compound; symmetry; system; theory; remark; result
monoclinic HfO2; P21/c, monoclinic; Ba substitutional on Hf (Ba(Hf)), net spin 0 μB at charge 0 and 1 μB at charge -1; HSE06 + one-dimensional multiphonon theory; "one charge is never the lowest (negative U); the host also self-traps holes; other routes probably dominate; such values missed their lab check badly, and real capture can be far faster"; "direct multiphonon hole capture cross-section at 300 K, charge state -1 6.9e-16 cm²; direct multiphonon hole capture cross-section at 150 K, charge state -1 2.4e-16 cm²; direct multiphonon hole capture cross-section at 450 K, charge state -1 1.1e-15 cm²; nonradiative hole capture coefficient at 300 K, direct multiphonon emission, for a centre initially in charge state -1 4.6e-09 cm³/s; apparent activation energy Eσ for hole capture at charge -1, from the cross-section near 300 K 0.04 eV"
4H-SiC; -; Be substitutional on C (Be(C)), on the quasi-cubic site of C, net spin 1 μB at charge -1 and 0 μB at charge -2; r2SCAN + one-dimensional multiphonon theory with HSE06 coupling; "the same atoms are lower as another defect; from an extrapolated curve; other routes probably dominate; such values missed their lab check badly, and real capture can be far faster"; direct multiphonon hole capture cross-section at 300 K, charge state -2 3.3e-21 cm²